c-BN, defect pair of a vacancy on the N sublattice and a substitutional C impurity at the N site, charge +1, spin 1/2, about Cs symmetry, nucleus: B with 1 C at 1.49 Å and 2 N at 1.50 Å, 2.94 Å from the atom with the most spin / HSE06 / ¹¹B nuclear quadrupole coupling eQV_zz/h: 4.06 MHz / EFG asymmetry parameter η: 0.56 / site spin magnetisation (Voronoi-cell integration): 0.092 electrons / site-projected net spin of s character (PAW sphere): 0.002 electrons / p contribution to the site's PAW-sphere spin magnetisation: 0.029 electrons